Calculated properties

Compound	Space group	Functional	one-dimensional r.m.s. amplitude of vibration of zirconium atoms at 0 K [Å]	one-dimensional r.m.s. amplitude of vibration of ruthenium atoms at 0 K [Å]	one-dimensional r.m.s. amplitude of vibration of antimony atoms at 0 K [Å]
Zr2Ru3Sb2	R3m	r2SCAN	0.033	0.032	0.032